Computed values

Compound	Method	Remark	E_a relative to separately adsorbed reactants [eV]
*Ru(C₂H₅)Cl₃ + *H → *RuCl₃ + *C₂H₆ on Ru(0001)	rev-vdW-DF2	this method missed its lab check; only an estimate, as no saddle converged; further bonds break past the saddle	0.89
the reaction MoH2Cp2* + O* → MoH2(cyclo[CCHCHCHCH])(Cp)* + OH* on Mo(110)	r²SCAN+rVV10//rev-vdW-DF2	the same calculation in rev-vdW-DF2 missed its lab check; a lower minimum lies just before the saddle; the top lies below the separated reactants or products	-0.10
reaction Rh(CH2CHCHCH2)(Cp)* + O* → Rh(CH2CHCCH2)(Cp)* + OH* on Rh(111)	rev-vdW-DF2	this method missed its lab check	1.57
the reaction CCH2CH2C* + O* → CCH2CHC* + OH* on Ir(111)	rev-vdW-DF2	this method missed its lab check	1.65